DFT results

When pyrite-type GeN2 (space group No. 205) is calculated with mBJ, the photon energy at which the absorption coefficient reaches 10 μm⁻¹ is 4.707 eV, the R(589 nm) is 17.14 %, the real part of the complex refractive index at 589 nm is 2.413, the optical constant k at λ = 589 nm is 0.000, the real part of the complex refractive index at 193 nm is 3.318 and the optical constant k at λ = 193 nm is 0.605. We ran HSEsol on Ca2GeSe4 (space group No. 65) (same cell size and shape as Ca2SnSe4) and found that its photon energy at which the absorption coefficient reaches 10 μm⁻¹ is 1.922 eV, its R(589 nm) is 20.85 %, its real part of the complex refractive index at 589 nm is 2.514, its optical constant k at λ = 589 nm is 0.598, its real part of the complex refractive index at 193 nm is 2.162 and its optical constant k at λ = 193 nm is 1.989. When ordered In0.5Ga0.25Al0.25N (space group No. 38) ([100] axis strained uniaxially by -1%) is calculated with B3PW91, the photon energy at which the absorption coefficient reaches 10 μm⁻¹ is 3.289 eV, the R(589 nm) is 17.90 %, the real part of the complex refractive index at 589 nm is 2.467, the optical constant k at λ = 589 nm is 0.003, the real part of the complex refractive index at 193 nm is 2.613 and the optical constant k at λ = 193 nm is 0.731. When Mg2SnSiAs4 (space group I-4) (+2% biaxial strain in the (100) plane, other dimensions held) is calculated with mTASK, the photon energy at which the absorption coefficient reaches 10 μm⁻¹ is 2.675 eV, the R(589 nm) is 25.23 %, the real part of the complex refractive index at 589 nm is 3.018, the optical constant k at λ = 589 nm is 0.001, the real part of the complex refractive index at 193 nm is 1.996 and the optical constant k at λ = 193 nm is 2.092. When LiSeAsS (space group Cm) is calculated with r2SCAN meta-GGA, the photon energy at which the absorption coefficient reaches 10 μm⁻¹ is 0.815 eV, the R(589 nm) is 37.93 %, the real part of the complex refractive index at 589 nm is 2.987, the optical constant k at λ = 589 nm is 1.831, the real part of the complex refractive index at 193 nm is 2.157 and the optical constant k at λ = 193 nm is 1.430. We ran LAK on ordered PbSe0.5S1.5 (space group No. 26) and found that its photon energy at which the absorption coefficient reaches 10 μm⁻¹ is 1.904 eV, its R(589 nm) is 33.28 %, its real part of the complex refractive index at 589 nm is 3.602, its optical constant k at λ = 589 nm is 0.645, its real part of the complex refractive index at 193 nm is 1.439 and its optical constant k at λ = 193 nm is 1.965. When La2Ti2O5Se2 (space group No. 139) is calculated with r2SCAN meta-GGA, the photon energy at which the absorption coefficient reaches 10 μm⁻¹ is 2.483 eV, the R(589 nm) is 24.56 %, the real part of the complex refractive index at 589 nm is 2.955, the optical constant k at λ = 589 nm is 0.156, the real part of the complex refractive index at 193 nm is 2.308 and the optical constant k at λ = 193 nm is 1.545. When tricalcium diarsenide (space group No. 194) is calculated with mBJ, the photon energy at which the absorption coefficient reaches 10 μm⁻¹ is 2.807 eV, the R(589 nm) is 22.16 %, the real part of the complex refractive index at 589 nm is 2.779, the optical constant k at λ = 589 nm is 0.005, the real part of the complex refractive index at 193 nm is 1.191 and the optical constant k at λ = 193 nm is 1.664. When downeyite (selenious anhydride) is calculated with rev-vdW-DF2, the photon energy at which the absorption coefficient reaches 10 μm⁻¹ is 3.761 eV, the R(589 nm) is 16.21 %, the real part of the complex refractive index at 589 nm is 2.348, the optical constant k at λ = 589 nm is 0.000, the real part of the complex refractive index at 193 nm is 1.503 and the optical constant k at λ = 193 nm is 1.394. In experiments on SeO2 (P42/mbc), the refractive index is 1.76 (at 589 nm). We ran r2SCAN50 on MoSbF6 (space group No. 148) (same cell size and shape as MoBiF6) and found that its photon energy at which the absorption coefficient reaches 10 μm⁻¹ is 7.878 eV, its R(589 nm) is 4.187 %, its real part of the complex refractive index at 589 nm is 1.515, its optical constant k at λ = 589 nm is 0.000, its real part of the complex refractive index at 193 nm is 1.642 and its optical constant k at λ = 193 nm is 0.000. We ran HSE06 hybrid DFT on ordered Cd0.5Hg0.5Se0.75S0.25 (space group No. 6) and found that its photon energy at which the absorption coefficient reaches 10 μm⁻¹ is 2.440 eV, its R(589 nm) is 21.09 %, its real part of the complex refractive index at 589 nm is 2.663, its optical constant k at λ = 589 nm is 0.284, its real part of the complex refractive index at 193 nm is 2.330 and its optical constant k at λ = 193 nm is 1.817. When Al6PAs5 (space group No. 146) (same cell size and shape as Ga6PAs5) is calculated with PBE0, the photon energy at which the absorption coefficient reaches 10 μm⁻¹ is 4.219 eV, the R(589 nm) is 23.08 %, the real part of the complex refractive index at 589 nm is 2.849, the optical constant k at λ = 589 nm is 0.000, the real part of the complex refractive index at 193 nm is 2.579 and the optical constant k at λ = 193 nm is 3.153. We ran HSE06 hybrid DFT on cubic double perovskite strontium aluminum tantalate (+1.5% (110) biaxial strain) and found that its photon energy at which the absorption coefficient reaches 10 μm⁻¹ is 5.458 eV, its R(589 nm) is 11.61 %, its real part of the complex refractive index at 589 nm is 2.034, its optical constant k at λ = 589 nm is 0.000, its real part of the complex refractive index at 193 nm is 2.116 and its optical constant k at λ = 193 nm is 1.571. We ran DFT (PBEsol) on Pb5SnS3Te3 (space group P3m1) and found that its photon energy at which the absorption coefficient reaches 10 μm⁻¹ is 1.130 eV, its R(589 nm) is 65.19 %, its real part of the complex refractive index at 589 nm is 5.566, its optical constant k at λ = 589 nm is 4.566, its real part of the complex refractive index at 193 nm is 1.276 and its optical constant k at λ = 193 nm is 1.688. When α-PbO2-type tin(IV) oxide (space group No. 60) (-4.5% (100) biaxial strain) is calculated with HSE06 hybrid DFT, the photon energy at which the absorption coefficient reaches 10 μm⁻¹ is 5.148 eV, the R(589 nm) is 10.10 %, the real part of the complex refractive index at 589 nm is 1.932, the optical constant k at λ = 589 nm is 0.000, the real part of the complex refractive index at 193 nm is 2.173 and the optical constant k at λ = 193 nm is 0.326. Experiment gives unstrained SnO2 (cassiterite, P42/mnm) a refractive index of 1.9968 (at 589 nm). When Na2YAsO4 (space group No. 10) is calculated with DFT (PBEsol), the photon energy at which the absorption coefficient reaches 10 μm⁻¹ is 3.450 eV, the R(589 nm) is 19.19 %, the real part of the complex refractive index at 589 nm is 2.557, the optical constant k at λ = 589 nm is 0.068, the real part of the complex refractive index at 193 nm is 2.102 and the optical constant k at λ = 193 nm is 1.751.